Simulation summary

r2SCAN on HSE06 geometries gives B_Si-Niᵢ in diamond cubic Si (#227) (charge 0, spin 1/2, about Cs symmetry, nucleus: Si with 4 Si at 2.36 to 2.44 Å and 1 Ni at 2.44 Å, 2.44 Å from the atom with the most spin, mean of 2 alike) (remark: another electronic state than HSE06's; the isotropic part lacks core polarization) an A_iso(²⁹Si) of -11.5 MHz and a ²⁹Si dipolar hyperfine coupling T (A∥ = a_iso + 2T) of -5.09 MHz. HSE06 on r2SCAN geometries predicts that an O atom (neighbours Ga at 2.01 Å (which has 5 O), In at 2.15 Å (7 O), In at 2.16 Å (5 O), In at 2.49 Å (4 O); 4.29 Å from the defect) at an O vacancy holding one H (charge 0; as H on metal; the missing O was bonded to 1 In, 1 Ga and 1 Zn; nearest metals Ga at 1.7 Å, Zn at 2.2 Å, In at 2.3 Å, Ga at 2.8 Å and Ga at 3.3 Å) in low-density non-crystalline InGaZnO₄ (mass density 5.53 g/cm³) (remark: a learned potential made the glass; it may ionize in a larger cell; this form is never the stable one in HSE06) has a s-like net spin within the atom's PAW radius of 0.009 electrons and a p contribution to the atom's net spin in its projector augmented-wave (PAW) sphere of 0.037 electrons. PBEsol on rescaled r2SCAN geometries predicts that migration of the He interstitial in Pd (#225) (remark: not checked against measurements; run without spin, though r2SCAN would give the crystal moments) has an activation barrier for 3D migration neglecting zero-point vibrational energy of 0.11 eV and an Em for 3D diffusion (incl. r2SCAN ZPE) of 0.07 eV. HSE06 predicts that interstitial H in amorphous In2O3 (in cells of 150 atoms) (sample mean) (remark: a learned potential made the glass; not checked against measurements; the RPA puts such levels lower in energy; some of its traps are shallow in r2SCAN, and may ionise in a larger cell) has a +1/-1 transition level depth below the conduction band edge, from the global-minimum site of each charge state of -1.19 eV. r2SCAN+rVV10 gives m-phase ZrO₂ (P21/c) with a tin content of 6.25% of all cations (+2% biaxial strain relative to the polar phase's (001) plane, lowest-energy orientation for this phase, one Zr₃₀Sn₂O₆₄ SQS cell) a mass per unit volume of 5.882 g/cm3 and an effective polar phonon wavenumber of 345 cm-1. HSE06 gives the Rh_Hf defect in monoclinic HfO₂ (#14) (charge +2, spin 3/2, about C1 symmetry, nucleus: O with 3 Hf at 2.05 to 2.12 Å, 5.18 Å from the atom with the most spin) (remark: a lower, rearranged state exists) a ¹⁷O principal hyperfine coupling constant (smallest in magnitude) of 0.52 MHz, a ¹⁷O A-tensor eigenvalue of intermediate magnitude of 0.85 MHz, a ¹⁷O principal hyperfine coupling constant (largest in magnitude) of -13.5 MHz and a core-polarization contribution to the ¹⁷O isotropic hyperfine coupling constant of 4.04 MHz. PBEsol on HSE06 geometries gives N_O-Liᵢ in β-Ga₂O₃ (charge +1, spin 1/2, on the O site with 3 Ga at a mean 1.87 Å, about C1 symmetry, nucleus: O with 3 Ga at 1.84 to 1.96 Å, 2.69 Å from the atom with the most spin) a ¹⁷O isotropic hyperfine coupling constant of -17.7 MHz, an anisotropic ¹⁷O hyperfine coupling constant b (A∥ = a + 2b) of -13.3 MHz, a CQ(¹⁷O) of 5.05 MHz and an atomic spin population (Voronoi partitioning) of 0.081 electrons. DD-PBE0 on HSE06 geometries predicts that As_Si-Ga_Si in α-quartz SiO₂ (#154) (charge +1, spin 1/2, about C1 symmetry, nucleus: Ga with 4 O at 1.75 to 1.94 Å, part of the defect, 1.94 Å from the atom with the most spin) (remark: HSE06, which gave the structure, may spread the hole too far; the isotropic part lacks core polarization) has a gallium-69 contact hyperfine constant of -57.7 MHz and an axial hyperfine coupling constant b of ⁶⁹Ga (with A∥ = a + 2b) of -1.26 MHz. LAK on r2SCAN geometries predicts that an O atom (bonded to 3 In and 1 Ga; 3.97 Å from the defect) at an O vacancy (charge +2; the missing O was bonded to 2 In and 1 Ga; nearest metals In at 2.1 Å, In at 2.7 Å, Ga at 3.0 Å, Ga at 3.0 Å and Ga at 3.2 Å) in amorphous In-Ga oxide (In:Ga = 1:1) (remark: such values missed their lab check; a learned potential made the glass; includes a lasting rearrangement of the glass) has a C_Q (e²qQ/h) of ¹⁷O of 1.56 MHz. rev-vdW-DF2 gives subsurface N migration toward the Si-terminated (112) surface of tetragonal-phase WSi₂ (1.2 × 10¹⁴ N atoms/cm², migration from the most favorable site 2.15–4.3 Å deep to the most favorable one no deeper than 2.15 Å) (remark: not checked against measurements; not the effective barrier, as the route passes a lower minimum that would trap the atom) an ETS − EIS without zero-point energy of 0.42 eV. binary-encounter-Bethe (BEB) theory on G0W0 levels//ωB97X-D3(BJ) predicts that gaseous GeMe3(NHMe) (name: trimethyl(methylamino)germane) (remark: not checked against measurements) has a Maxwell-averaged electron ionisation rate coefficient ⟨σv⟩ at Te = 2 eV of 5.2e-16 m³/s, a Maxwell-averaged electron ionisation rate coefficient ⟨σv⟩ at Te = 3 eV of 4e-15 m³/s, a Maxwell-averaged electron ionisation rate coefficient ⟨σv⟩ at Te = 5 eV of 2.6e-14 m³/s and a Maxwell-averaged electron ionisation rate coefficient ⟨σv⟩ at Te = 10 eV of 1.4e-13 m³/s. DD-PBE0 on HSE06 geometries gives F_O-Y_Hf in hafnon (HfSiO₄) (charge +1, spin 1/2, about Cs symmetry, nucleus: Si with 4 O at 1.60 to 1.69 Å, 1.69 Å from the atom with the most spin) an atomic spin population (Voronoi partitioning) of -0.015 electrons. r2SCAN+rVV10 gives antipolar o-HfO₂ (Pbca) with 6.25% of cation sites occupied by Y and 6.25% by P (stress-free, Hf₂₈Y₂P₂O₆₄ SQS supercell, one configuration) a mean Bader net atomic charge on yttrium of 2.26 e, a mean Bader net atomic charge on hafnium of 2.73 e, a mean Bader net atomic charge on phosphorus of 3.85 e and a mean Bader net atomic charge on oxygen of -1.38 e. r²SCAN predicts that Cl migration by the interstitial mechanism in Pd2Si (P-62m) (on the way Cl takes a site of Pd and pushes that atom out, at the highest saddle for diffusion in three dimensions, Cl next to 1 Si and 4 Pd, host Si/Pd displaced off the lattice sites) has a minimum Cl-Si distance of 2.22 Å, a minimum Cl-Pd distance of 2.43 Å, an off-center displacement of Cl from the vacancy at the nearest ideal Si site of 0.73 Å, a distance from Cl to the nearest Pd vacancy of 2.6 Å and a jump length λ of the chlorine atom of 2.82 Å. RPBE//r2SCAN+rVV10 predicts that the ligand transfer F* + Al(NMe2)3 → NMe2* + AlF(NMe2)2, which hands NMe2 to a top Li atom (originally bonded to 5 F) on LiF(100) slab (surface area of 1.18 nm² per cell) (remark: not checked against measurements; a surface atom is also pulled from its site; the product has a lower form) has an overall reaction energy, separated reactants to separated products of 2.36 eV and an energy to desorb the gaseous product of 0.62 eV. rev-vdW-DF2 predicts that the reaction CoCl2* + H* → CoCl* + HCl* on Si-terminated CoSi2(111) precovered with 10.8 H per nm² (1.12 nm² cell) (remark: this method puts whole depositions too far uphill) has a ΔE_rxn (species adsorbed separately) of 0.91 eV.